[DFT-r2SCAN] GaP (gallium phosphide) in P42/mnm: computed band gap = 1.4 eV; vs experimental value: GaP (zincblende, F-43m): band gap = 2.25 eV (300 K)
[DFT-r2SCAN] AcP (actinium phosphide) in Fm-3m: ρ_calc = 6.81 g/cc, decomposition energy (negative if stable) = -247 meV atom⁻¹, atomization energy per atom = 5.21 eV atom⁻¹
[DFT-HSE06] Mg3Sb2 (magnesium antimonide) in P-3m1: computed band gap = 0.6 eV; vs experimental value: band gap = 0.82 eV (0 K)
[DFT-r2SCAN] TaV2O4F2 in P42/mnm: net magnetization = 0.6 Bohr magnetons per atom
[r²SCAN, Reuss's bound at 300 K] NiZn2 in Immm: Reuss bulk modulus KR at 300 K (r2SCAN) = 130.9 GPa
[DFT-r2SCAN] YTh4N5 in R-3m: enthalpy of formation = -1.8 eV atom⁻¹
[r²SCAN+rVV10] CsSc(SeO3)2 in Pnma: ρ_calc = 4.28 g/cc, decomposition energy (negative if stable) = -50 meV atom⁻¹, atomization energy per atom = 4.69 eV atom⁻¹
[the bands' velocities (r²SCAN, with PBEsol's spin-orbit correction)] Rh3AlBi2 in P63/mcm, spin-orbit: if heavy: plasma frequency (r2SCAN, with any SOC correction) = 3.69 eV
[DFT-r2SCAN] Zr3Cu5ZnIn in R3m: enthalpy of formation = -0.2 eV atom⁻¹
[DFT-r2SCAN] Cu3GeSe4 in I-42m, (101) surface: γ_surf = 0.5 J/m^2
[isotropic Eliashberg theory in r²SCAN] Ni3C in R-3c: isotropic Migdal–Eliashberg critical temperature = 0.1 K
[DFT-r2SCAN] PdAgAu in Cmmm: net magnetization = 0.0 Bohr magnetons per atom